Simulation summary

Sb lattice diffusion in face-centred cubic Rh / DFT-PBEsol (remark: the same calculation in r2SCAN missed its lab check) / ΔE<sub>sub</sub> of Sb relative to the most stable Sb state there: 0.00 eV / excess energy of the Sb_Rh–V_Rh defect complex over the most favorable Sb state there: 1.60 eV